DFT results

At the r2SCAN level, B19 IrW (+0.75% equibiaxial strain in (100)) shows a lowest optical phonon at the zone centre (negative if imaginary) of 91.40 cm⁻¹.
According to Hartree-Fock, NaSbSe2 (No. 166) (+1.5% equibiaxial strain in (11-20)) has a lowest optical phonon at the zone centre (negative if imaginary) of -155.9 cm⁻¹.
At the EAM (force field) level, full-Heusler AlFeCo2 (uniaxial strain ε = -1.2% along [001]) shows a lowest optical phonon at the zone centre (negative if imaginary) of 194.9 cm⁻¹.
At the PBEsol level, hexagonal zinc telluride (No. 186) shows a lowest optical phonon at the zone centre (negative if imaginary) of 39.59 cm⁻¹, a mean lattice thermal conductivity at 300 K of 17.48 W/(m K), a lattice thermal conductivity across the c axis at 300 K of 17.22 W/(m K), a lattice thermal conductivity along the c axis at 300 K of 18.01 W/(m K) and a mean lattice thermal conductivity at 300 K with a single isotope of each element of 18.12 W/(m K). As measured, ZnTe (cubic, F-43m) has a thermal conductivity of 0.18 W/(cm K) (300 K).
At the r2SCAN level, SnAuAs (No. 156) shows a lowest optical phonon at the zone centre (negative if imaginary) of 92.53 cm⁻¹.
According to MACE-MPA-0 (machine-learned potential), AuPdBa2P2 (No. 187) (under 6 GPa) has a lowest optical phonon at the zone centre (negative if imaginary) of 71.79 cm⁻¹.
At the HISS+SOC level, ordered K2Te0.5Se0.5 (No. 123) (in the Rb4TeSe lattice) shows a lowest optical phonon at the zone centre (negative if imaginary) of 51.05 cm⁻¹.
According to EAM (force field), ordered W0.75Mo0.25Ta2 (No. 71) has a lowest optical phonon at the zone centre (negative if imaginary) of 73.55 cm⁻¹.
According to r2SCAN, ordered Mg0.375Hg0.125Zn0.5S (No. 156) has a lowest optical phonon at the zone centre (negative if imaginary) of 21.66 cm⁻¹, a mean lattice thermal conductivity at 300 K of 4.619 W/(m K), a lattice thermal conductivity across the c axis at 300 K of 6.251 W/(m K) and a mean lattice thermal conductivity at 300 K with a single isotope of each element of 4.823 W/(m K).
At the PBEsol level, Pd4HfLu3 (No. 8) shows a lowest optical phonon at the zone centre (negative if imaginary) of 24.58 cm⁻¹.
According to r2SCAN, Pd8TeS (P-4) (-1.6% biaxial strain in the (001) plane) has a lowest optical phonon at the zone centre (negative if imaginary) of 61.30 cm⁻¹.
According to r2SCAN, ordered Sn0.1Si0.9 (No. 82) (in the GeSi9 lattice) has a lowest optical phonon at the zone centre (negative if imaginary) of 130.1 cm⁻¹.
At the PBEsol level, delafossite CuAlO2 (R-3m) (-1% uniaxial strain along [0001]) shows a lowest optical phonon at the zone centre (negative if imaginary) of 150.9 cm⁻¹, a mean lattice thermal conductivity at 300 K of 60.59 W/(m K), a lattice thermal conductivity across the c axis at 300 K of 55.02 W/(m K), a lattice thermal conductivity along the c axis at 300 K of 71.74 W/(m K) and a mean lattice thermal conductivity at 300 K with a single isotope of each element of 61.49 W/(m K). When unstrained CuAlO2 (delafossite, R-3m) is measured, the thermal conductivity is 3.5 W/(m K) (298 K, bulk material) and the thermal conductivity is 3.5 W/(m K) (298 K).
At the HSE06 level, NbC (niobium(IV) carbide) (No. 187) shows a lowest optical phonon at the zone centre (negative if imaginary) of 484.8 cm⁻¹.
At the PET-OMat-S+D3(BJ) (machine-learned potential) level, Ba4O3 (No. 215) shows a lowest optical phonon at the zone centre (negative if imaginary) of 76.60 cm⁻¹, a mean lattice thermal conductivity at 300 K of 3.556 W/(m K) and a mean lattice thermal conductivity at 300 K with a single isotope of each element of 3.568 W/(m K).
According to r2SCAN, LiNa3Cs2F6 (No. 5) has a lowest optical phonon at the zone centre (negative if imaginary) of 38.84 cm⁻¹, a mean electronic relative permittivity of 2.113 and a long-wavelength refractive index (mean over directions) of 1.454.
At the SevenNet-0 (machine-learned potential) level, TiZnBaSe4 (No. 125) shows a lowest optical phonon at the zone centre (negative if imaginary) of 29.01 cm⁻¹.
At the PBEsol level, TlKTeSe4 (No. 8) (biaxially strained by +2.4% in the (001) plane, cell otherwise fixed) shows a lowest optical phonon at the zone centre (negative if imaginary) of 27.24 cm⁻¹.
According to PBEsol, GeSe2O6 (P21/c) (+1% biaxial strain in the (100) plane) has a lowest optical phonon at the zone centre (negative if imaginary) of 74.72 cm⁻¹, a mean electronic relative permittivity of 3.624 and a long-wavelength refractive index (mean over directions) of 1.904.
According to PET-OMat-S (machine-learned potential), BaMgAsH (P3m1) has a lowest optical phonon at the zone centre (negative if imaginary) of 83.89 cm⁻¹.
According to PBEsol, Mg3Sb2O8 (R-3m) has a lowest optical phonon at the zone centre (negative if imaginary) of 115.0 cm⁻¹, a mean electronic relative permittivity of 3.865, a long-wavelength refractive index (mean over directions) of 1.966 and a birefringence (extraordinary less ordinary index) of 0.091.
At the HSE06 level, AgCo2Al3 (P4/mmm) shows a lowest optical phonon at the zone centre (negative if imaginary) of 67.01 cm⁻¹.
According to PBEsol, SrWO4 (Cmc21) has a lowest optical phonon at the zone centre (negative if imaginary) of -152.1 cm⁻¹.
According to PBEsol, BaCu2Al (R-3m) (+2.25% uniaxial strain along [0001], other dimensions held) has a lowest optical phonon at the zone centre (negative if imaginary) of 52.62 cm⁻¹.
At the HSE06 level, AgPd3Hf2 (No. 99) (uniaxial strain ε = -0.5% along [001]) shows a lowest optical phonon at the zone centre (negative if imaginary) of 77.00 cm⁻¹.
According to Vashishta (force field), SiC (P3m1) (+1.5% uniaxial strain along [11-20]) has a lowest optical phonon at the zone centre (negative if imaginary) of 150.9 cm⁻¹.
At the SevenNet-l3i5 (machine-learned potential) level, Cu3Sn4 (C2/m) shows a lowest optical phonon at the zone centre (negative if imaginary) of 47.71 cm⁻¹.
According to HSE06, ordered Mg0.25Cd0.5Hg0.25Te (No. 111) has a lowest optical phonon at the zone centre (negative if imaginary) of 28.60 cm⁻¹.
According to GFN1-xTB (tight binding), spinel ZnGa2O4 (Fd-3m) (+3% uniaxial strain along [110]) has a lowest optical phonon at the zone centre (negative if imaginary) of 47.93 cm⁻¹.
According to PBEsol, HfSn2GeN4 (No. 8) (uniaxial strain ε = +3% along [010]) has a lowest optical phonon at the zone centre (negative if imaginary) of 73.87 cm⁻¹, a mean electronic relative permittivity of 9.710 and a long-wavelength refractive index (mean over directions) of 3.116.
According to PET-MAD-S 1.6+D3(BJ) (machine-learned potential), Ga8TeSe7 (P3m1) (-1.5% uniaxial strain along [11-20]) has a lowest optical phonon at the zone centre (negative if imaginary) of 11.71 cm⁻¹.
At the PBEsol level, RbTlIn2Cl4 (P2/m) (+3.6% biaxial strain in the (010) plane) shows a lowest optical phonon at the zone centre (negative if imaginary) of -55.08 cm⁻¹, a mean electronic relative permittivity of 4.162 and a long-wavelength refractive index (mean over directions) of 2.040.